| crystal | case | method | remark | ²H quadrupolar coupling constant (C_Q) [MHz] | EFG tensor asymmetry |
|---|---|---|---|---|---|
| low-density amorphous InGaZnO4 (5.53 g/cm³) | H atom (neighbours In at 1.72 Å (which has 4 O); nearest O at 2.66 and 2.71 Å) at interstitial H (charge -1; as H on metal; nearest metals In at 1.7 Å, Ga at 2.9 Å, In at 2.9 Å, Ga at 3.4 Å and Ga at 3.5 Å) | LAK on r²SCAN geometries | such values missed their lab check, which had only other elements; a learned potential made the glass; usually not the lowest form at this charge; includes a lasting rearrangement of the glass | 0.065 | 0.02 |